Task: estimate the r2SCAN+rVV10 result for monoclinic Tl₃SeCl in No. 12.
Answer: average Se-site bond length (6 nearest neighbors) 3.038 Å